compound & symmetry & functional & result \\
\hline
LaY3P4 & I4/mmm & PBE & cell parameter a 5.777 Å; unit-cell edge length c 11.52 Å \\
trigonal LuY$_2$LaO$_6$ & P3m1, #156 & PBEsol & mean atomic volume 14 Å³/atom \\